DFT results

We ran BEEF-vdW on orthorhombic Cd2 S1 Se2 Te1 Zn2 (Amm2) and found that its directional harmonic mean hole mass ⟨1/mh*⟩⁻¹ is 0.158 m0, its highest Γ-point phonon frequency of the simulation cell is 234.8 cm⁻¹ and its E_mix (ref. Cd4SSe2Te and Zn4SSe2Te, both Amm2) is 15.53 meV atom⁻¹.
We ran vdW-DF3-opt1 on tetragonal As1 Ge1 La1 Ru2 (I4mm) and found that its average volume per atom is 18.5 Å³/atom.
We ran HSE06 on hexagonal Cd3 S2 Se1 (P63mc) (remark: doubtful: it includes the strain energy of another functional's geometry) and found that its enthalpy of formation is -0.78 eV atom⁻¹.
When stannite Cu2ZnSiTe4 (I-42m) is calculated with PBEsol, the enthalpy of formation is -0.13 eV atom⁻¹.